Simulation summary

With r2SCAN meta-GGA, we obtain for Na2VO3 (space group Cmc21) a ρ of 2.91 g/cm³, a decomposition energy ΔE_d (compound minus competing phases) of 51 meV per atom and an E_coh per atom of 4.87 eV atom⁻¹.
Calculations on RbSbO3 (space group Pn-3) with r2SCAN+rVV10 yield a ρ of 5.55 g/cm³, a decomposition energy ΔE_d (compound minus competing phases) of -57 meV per atom and an E_coh per atom of 4.24 eV atom⁻¹.
With r2SCAN meta-GGA, we obtain for Hf2ZrNbMoC5 (space group P63mc) a ρ of 9.81 g/cm³, a decomposition energy ΔE_d (compound minus competing phases) of 15 meV per atom, an E_coh per atom of 7.65 eV atom⁻¹ and a N(E_F) of 0.23 per eV per atom.
With r2SCAN meta-GGA, we obtain for Y9Rh4Pd23 (space group P4/mmm) a ρ of 9.92 g/cm³, a decomposition energy ΔE_d (compound minus competing phases) of 24 meV per atom, an E_coh per atom of 5.07 eV atom⁻¹ and a N(E_F) of 0.45 per eV per atom.
With r2SCAN meta-GGA, we obtain for CaSc2S4 (space group Pnma) a ρ of 2.95 g/cm³, a decomposition energy ΔE_d (compound minus competing phases) of -4 meV per atom and an E_coh per atom of 5.41 eV atom⁻¹.
Calculations on HgBeO2 (space group P21) with r2SCAN+rVV10 yield a ρ of 8.17 g/cm³, a decomposition energy ΔE_d (compound minus competing phases) of 92 meV per atom and an E_coh per atom of 4.23 eV atom⁻¹.
Calculations on La16AgIn15O48 (space group P-1) with r2SCANh yield a ρ of 7.16 g/cm³.
Calculations on Ti2FeCo3Ge2 (space group Pn-3m) with r2SCAN meta-GGA yield a ρ of 8.06 g/cm³, a decomposition energy ΔE_d (compound minus competing phases) of 57 meV per atom, an E_coh per atom of 4.93 eV atom⁻¹ and a N(E_F) of 0.23 per eV per atom.
With r2SCAN meta-GGA, we obtain for Pt4AlGe2Si (space group P21) a ρ of 12.87 g/cm³, a decomposition energy ΔE_d (compound minus competing phases) of 3 meV per atom, an E_coh per atom of 5.54 eV atom⁻¹ and a N(E_F) of 0.21 per eV per atom.
With r2SCAN meta-GGA, we obtain for Zr3Re5Be (space group R-3) a ρ of 13.44 g/cm³, a decomposition energy ΔE_d (compound minus competing phases) of 8 meV per atom, an E_coh per atom of 6.91 eV atom⁻¹ and a N(E_F) of 0.57 per eV per atom.
Calculations on Cu15TaNb4S20 (space group P-42m) with r2SCAN meta-GGA yield a ρ of 4.33 g/cm³, a decomposition energy ΔE_d (compound minus competing phases) of 0 meV per atom and an E_coh per atom of 4.48 eV atom⁻¹.
With r2SCAN+rVV10, we obtain for LiZn2InSeS3 (space group P2/m) a ρ of 4.07 g/cm³, a decomposition energy ΔE_d (compound minus competing phases) of 91 meV per atom and an E_coh per atom of 3.38 eV atom⁻¹.
When CoTe2 (Pnnm) is measured, the density is 8 g/cm³ (marcasite, from X-ray cell) and the cohesive energy is 3.1 eV per atom (marcasite, atomization enthalpy at 298 K, emf cell). Calculations on orthorhombic CoTe2 (space group Pnnm) with r2SCAN+rVV10 yield a ρ of 7.90 g/cm³, a decomposition energy ΔE_d (compound minus competing phases) of -39 meV per atom, an E_coh per atom of 3.53 eV atom⁻¹ and a N(E_F) of 0.26 per eV per atom.
Calculations on Hg2ZnS3 (space group Cmc21) with r2SCAN+rVV10 yield a ρ of 6.70 g/cm³, a decomposition energy ΔE_d (compound minus competing phases) of 32 meV per atom and an E_coh per atom of 2.52 eV atom⁻¹.
Calculations on Bi2GeTeO8 (space group P-1) with r2SCAN meta-GGA yield a ρ of 8.42 g/cm³, a decomposition energy ΔE_d (compound minus competing phases) of 23 meV per atom and an E_coh per atom of 4.17 eV atom⁻¹.
With B3LYP, we obtain for BeCd7Si8As12P4 (space group P1) a ρ of 4.50 g/cm³ and a decomposition energy ΔE_d (compound minus competing phases) of 31 meV per atom.
With r2SCAN+rVV10, we obtain for W3Te4 (space group R-3) a ρ of 9.81 g/cm³, a decomposition energy ΔE_d (compound minus competing phases) of 43 meV per atom, an E_coh per atom of 5.08 eV atom⁻¹ and a N(E_F) of 0.33 per eV per atom.
Calculations on Ca4Ir7As6 (space group Im-3m) with r2SCAN meta-GGA yield a ρ of 11.19 g/cm³, a decomposition energy ΔE_d (compound minus competing phases) of 8 meV per atom, an E_coh per atom of 5.18 eV atom⁻¹ and a N(E_F) of 0.45 per eV per atom.
Calculations on Sm2Ni2In (space group Cmmm) with r2SCAN meta-GGA yield a ρ of 8.33 g/cm³, a decomposition energy ΔE_d (compound minus competing phases) of -30 meV per atom and a N(E_F) of 0.56 per eV per atom.
With r2SCAN+rVV10, we obtain for Li3GdN2 (space group Ia-3) a ρ of 4.75 g/cm³, a decomposition energy ΔE_d (compound minus competing phases) of 9 meV per atom and an E_coh per atom of 4.04 eV atom⁻¹.
With r2SCAN meta-GGA, we obtain for Na14Cd3Sb4O20 (space group P-1) a ρ of 4.80 g/cm³ and an E_coh per atom of 3.78 eV atom⁻¹.
Experimentally, PtS (P42/mmc) has a density of 10.25 g/cm³ (tetragonal, 298 K) and a cohesive energy of 4.83 eV per atom. Calculations on cooperite (PtS) with r2SCAN+rVV10 yield a ρ of 10.22 g/cm³ and an E_coh per atom of 5.12 eV atom⁻¹.
With r2SCAN meta-GGA, we obtain for BiGaO3 (space group Pcca) a ρ of 7.79 g/cm³, a decomposition energy ΔE_d (compound minus competing phases) of 16 meV per atom and an E_coh per atom of 4.41 eV atom⁻¹.
Calculations on Li3OF (space group Pm-3m) with r2SCAN meta-GGA yield a ρ of 2.16 g/cm³, a decomposition energy ΔE_d (compound minus competing phases) of 415 meV per atom and an E_coh per atom of 3.73 eV atom⁻¹.